According to G0W0 with the Bethe-Salpeter equation (from r2SCAN), BN (space group F-43m) has a lowest zero-momentum exciton energy EX (G0W0/BSE) of 11.19 eV and a calculated Eb of the optical-gap exciton of 0.38 eV.

According to DFT (r2SCAN), a (21-30) slab of Nb₈Zr (space group P-31m, trigonal) has an E_surf of 2.26 J m-2.

At the PBEsol, with HSE06's band energies level, AlCuSe₄Zn₂ (space group I-42m, tetragonal) (carriers: electrons) shows an electron mobility μe along the most favorable axis, from full electron–phonon matrix elements of 860 cm²/(V s), an ab-plane electron mobility μe for tetragonal, trigonal or hexagonal symmetry of 860 cm²/(V s), a μn (∥ c) of 850 cm²/(V s), a weighted electron mobility μ(m*_DOS/me)^(3/2) of 49 cm²/(V s), an electron momentum relaxation time of 77 fs and a magnitude of the Seebeck coefficient at an electron concentration of 10¹⁸ cm⁻³ in that model of 220 μV/K.

At the r2SCAN+rVV10 level, BaHfTe3 (space group Pnma) (gap: HSE06, wavelength: 248, thickness: 500) shows a calculated Kane energy parameter of the lowest vertical band-to-band transition of 0.25 eV.

According to DFT (r2SCAN), a (10-1) slab of CHf₃N (space group C2/m, monoclinic) has an E_surf of 1.97 J m-2.

According to DFT (r2SCAN), the (103) surface of KTeO3 (space group I4) (remark: perhaps lowered by a distortion) has an E_surf of 0.38 J m-2.

According to HSEsol, of the electrons alone, at long wavelengths, CsHgScTeSe2 (space group Cmcm) has a birefringence Δn of 0.667 and an index of refraction of 2.520.

According to DD-r2SCANH, BeO (space group F-43m) has a DD-r²SCANH direct–fundamental gap difference Eg,dir − Eg of 0.91 eV.

At the r2SCAN+rVV10 level, Li3Y4MgSn4Bi4 (space group P-42m) shows a formation energy per atom of -0.70 eV atom⁻¹.

At the DFT (r2SCAN) level, Au₄Pt₂Ra₂Th (space group P-3m1, trigonal) shows a calculated density of 12.65 g/cm³, an energy relative to competing phases of 115 meV/atom, a cohesive energy Ec of 4.58 eV atom⁻¹ and a total density of states (TDOS) at EF of 0.41 per eV per atom.

At the r2SCAN+rVV10 level, Al₁₃Be₅C₄N₁₁ (space group P3m1, trigonal) shows a calculated energy band gap of 0.48 eV.

At the r2SCAN+U, with HSE06's ε∞ level, FeSbO4 (space group Cmmm) shows an εs of 14.8.

When GaSb (cubic, F-43m) is measured, the electronic permittivity is 14.44 (298 K). At the HSE06, on the structure from r2SCAN+rVV10 level, wurtzite gallium antimonide shows an optical dielectric constant ε∞ calculated with HSE06 of 12.89.

At the r2SCAN+DMFT at 600 K with no U on the anions and a fixed double counting level, Al₂Fe₂SiTe₂ (space group C2/m, monoclinic) shows a light transmittance τv (metal film, thickness 10 nm, DMFT) of 57 %, a band gap in the paramagnetic state (DMFT optics) of 0.0 eV, a DMFT optical spectral weight below 0.5 eV relative to band theory of 74 %, an α_DMFT(λ = 5000 nm) of 21.1 per μm, a 5000 nm optical reflectivity within DMFT of 74 % and a flat-surface solar absorptivity calculated by DMFT of 66 %.

According to Boltzmann equation in PET-MAD, on a structure that the potential relaxed and DFT didn't, BaSb2O6 (space group P-31m) (temperature: 300) has a wave-like tunneling fraction of κL at 300 K from the Boltzmann transport equation with a machine learning potential of 2.73 %, a Γ_4ph/Γ_total of heat-carrying modes (300 K, BTE, ML potential) of 5.8 %, a phonon MFP at 50% of cumulative κL at 300 K from the Boltzmann transport equation with an MLIP of 22.8 nm, a κph(300 K) along a from Boltzmann transport with a machine-learned force field of 9.71 W m-1 K-1, a κL along b at 300 K (BTE, MLIP) of 9.71 W m-1 K-1 and a c-axis lattice thermal conductivity at 300 K from the Boltzmann transport equation with a machine-learned potential of 4.02 W m-1 K-1.

At the Boltzmann equation in r2SCAN level, Ge₂O₆Zr (space group P-31m, trigonal) (temperature: 300) shows an average κL (r2SCAN, 300 K) of 17.2 W m-1 K-1, a minimum principal component of κph(300 K) from the BTE at the r²SCAN level of 15.94 W m-1 K-1, a ratio of maximum to minimum directional lattice thermal conductivity at 300 K from the Boltzmann transport equation with the r2SCAN functional of 1.12, a mean relative spectral width of the phonon modes at 300 K from Boltzmann transport theory at the r²SCAN level of 1.20 % and an off-diagonal fraction κOD/κL at 300 K (BTE, r2SCAN) of 2.56 %.